Computed values

LDA predicts that Sr4O2TeSe in Amm2, #38 (remark: doubtful: it includes the strain energy of another functional's geometry) has an E_mix (ref. Sr2OTe and Sr2OSe, both Cmcm) of 7.777 meV/atom.